compound  case  theory  remark  result
SiO2 (amorphous, 4.1 surface F per nm²)  C atom (bonded to 3 H and C; one of 4 alike) of intact adsorbed Hf(NEtMe)4, coverage 0.69 × 10¹⁴ cm⁻²  r²SCAN ΔSCF on r²SCAN+rVV10 geometries  not checked against measurements; one small patch, and a learned potential made the glass; the surface is metastable, as it has a lower form  C 1s XPS chemical shift with respect to C bonded to 3 H and one C in gaseous tetrakis(ethylmethylamido)hafnium 0.46 eV; C 1s initial-state shift with respect to C bound to 3 H and C in the gas-phase Hf(NEtMe)4 molecule 0.98 eV; screening contribution to the C 1s CLS relative to gas-phase TEMAHf (C bonded to 3 H and C) -0.52 eV
monoclinic HfO2(001) after fluorination, with 7.6 F atoms/nm² in bridge sites  C atom (bonded to 3 C and Ru; one of 2 alike) of intact adsorbed Ru(EtCp)2, coverage 0.95 × 10¹⁴ cm⁻²  PBEsol ΔSCF on r²SCAN+rVV10 geometries  not checked against measurements; one of several forms of this termination; the surface is metastable, as it has a lower form  core-level C 1s binding-energy shift (relative to C bonded to 3 C and Ru in gaseous Ru(EtCp)2) -0.01 eV